DFT results

1. Ba2MnCoO6 in P-3m1: PET-OMat-S (machine-learned potential) (remark: doubtful: the cell and its end members may not have kept one structure) mixing enthalpy with respect to P63/mmc BaCoO$_3$ and P63/mmc BaMnO$_3$ -3.921 meV per atom